r²SCAN+SOC predicts that a neutral N vacancy in HfTi3N (Pmn21) (30-atom cell, from the pure elements) (remark: doubtful: it includes the strain energy of another functional's geometry) has a defect formation enthalpy ΔH_f of 4.5 eV.
HSE06 predicts that Au8Sc3Hf3 (Amm2) has a density of states N(E) averaged over approximately E_F ± 0.4 eV of 0.543 states/eV per atom and a Sc3Au4–Hf3Au4 mixing energy (I4/mmm endmembers as reference) of 27.00 meV/atom.
PBEsol predicts that a sheet of Hf3TaSe8 has a vacuum work function of 5.0 eV.
HSE06 predicts that a substitutional Bi impurity at the P site (Bi_P) in magnesium germanium phosphide (MgGeP2) (I-42d) (1/20 substitution) has a calculated max. energy gap near E_F of 1.884 eV and a calculated E_LUMO − E_HOMO of 1.884 eV. Measurements on undoped MgGeP2 (sphalerite, F-43m) find a band gap of 2.0 eV.
r2SCAN predicts that a neutral Se vacancy in Hf5Se4 (I4/m) (27-atom cell) has an average outward displacement of the defect's nearest neighbors of -0.025 Å and a maximum host-atom displacement of 0.082 Å.
LDA predicts that a (010)-oriented surface of Mg6S5Se (C2/m) (16.6 Å thick layer) has a calculated band gap E_g of 1.5 eV.
SevenNet-0 (machine-learned potential) gives a substitutional Hf impurity at the Nb site (Hf_Nb) in NiNbB (P-62m) (1/9 substitution) an energy of substitution of -0.5 eV.
r2SCAN predicts that a (010)-oriented surface of Zn3CdTe4 (Cm) (8.7 Å thick layer) has an electron affinity of 3.3 eV.
mBEEF gives a substitutional Zn impurity at the Ag site (Zn_Ag) in InCd2AgSe4 (I-42m) (1/4 substitution) (remark: doubtful: it includes the strain energy of another functional's geometry) an energy of substitution of 0.1 eV.
MS-PBEl predicts that a (100)-oriented surface of Ga2Ir2La (P4/nmm) (8.5 Å thick layer) has a density of states N(E) averaged over approximately E_F ± 0.2 eV of 0.513 states/eV per atom.
LDA gives PdPt4Fe5 (P4/mmm) a total magnetic moment per atom of 1.6 μB per atom.
PBEsol predicts that a (100)-oriented surface of CuHfSi2 (P4/nmm) (7.3 Å thick layer) has a vacuum work function of 4.5 eV.
PBEsol gives Sb substituting for In in Ni3In (P63/mmc) (1 in 6) (remark: doubtful) a total spin moment per cell of 0.002 μB.
mBEEF gives a substitutional Sr impurity at the In site (Sr_In) in corundum-type indium oxide (1/16 substitution) a total spin moment per cell of 0.998 μB and a maximum local spin moment of 0.118 μB.
HSE06 predicts that a (010)-oriented surface of Cd2BaCs2O4 (C2/m) (7.9 Å thick layer) has a calculated band gap E_g of 2.8 eV.
r2SCAN predicts that a (100)-oriented surface of MnCrSb2O8 (Cmmm) (9.6 Å thick layer) (remark: not the ground state) has a density of states N(E) averaged over approximately E_F ± 0.2 eV of 0.273 states/eV per atom, a spin polarization ratio near the Fermi energy of 63.63 % and a maximum local spin moment of 3.548 μB.